r²SCAN+rVV10 run on OH-terminated amorphous SiO2 (4.1 OH nm⁻²), reaction O-H* + Mo(NtBu)2(NMe2)2 → O-Mo(NtBu)2(NMe2)* + HNMe2 (Mo(NtBu)2(NMe2)2 = bis(tert-butylimido)bis(dimethylamido)molybdenum) at a full inhibitor layer of trimethoxy(propyl)silane (bound by Si(nPr)(OMe)3 + H* → SiC5H13O2* + CH4O; 2.8 per nm²), less one molecule per cell,, simulation cell cross-section 1.45 nm² (remark: not checked against measurements; one patch of a glass that a learned potential made; the slab has a lower form) finished: ETS − E(separated reactants) = -0.22 eV, surface reaction barrier starting from the adsorbed state = 0.76 eV, reaction energy from the separated reactants to the adsorbed products = -0.90 eV, energy of the separated products relative to the separated reactants = 0.19 eV
rev-vdW-DF2//r²SCAN+rVV10 run on clean TiN(100) surface, reaction RuO4 → RuO3* + O* at a full inhibitor layer of ethanol (bound by EtOH → C2H5O* + ½ H2; 6.7 per nm²), simulation cell cross-section 1.78 nm² (remark: not checked against measurements; a higher saddle may lie on the way; a surface atom is drawn up, over an unknown barrier; from a constrained structure, not a true saddle) finished: ETS − E(separated reactants) = -1.89 eV, shift of the transition-state energy by the inhibitor, inhibited less uninhibited surface, each at its best site = 3.72 eV